DFT results

Calculations on Be3CuO4 in Amm2 with r2SCAN+rVV10 yield a density of electronic states g(E) within roughly 0.2 eV on either side of the Fermi level of 0.269 states/eV per atom, a spin polarization near E_F of -99.94 % and a maximum site-projected spin moment of 0.612 μB.